Compound & Space group & System & Method & Remark & Result \\
\hline
wurtzite zinc oxide & P63mc, hexagonal & As-for-Zn substitution, charge +2, spin 1/2, about C3v symmetry, nucleus: Zn with 4 O at 1.94 to 2.16 Å, 3.35 Å from the atom with the most spin, mean of 3 alike & DFT-HSE06 & this charge is never the stable one & ⁶⁷Zn electric quadrupole coupling e²qQ/h 28.6 MHz; quadrupole asymmetry parameter 0.12; local spin population from Voronoi analysis 0.003 electrons; atomic p spin population ρp (PAW sphere) 0.001 electrons \\
IGZO & P2/m, monoclinic & interstitial O, Ga and Zn ordered in rows, charge -1, spin 1/2, about Cs symmetry, nucleus: Zn with 5 O at 1.96 to 2.15 Å, 1.96 Å from the atom with the most spin, mean of 2 alike & r2SCAN on HSE06 geometries & this charge is never the stable one; the state is in doubt & ⁶⁷Zn electric quadrupole coupling e²qQ/h -17.2 MHz; local spin population from Voronoi analysis -0.003 electrons \\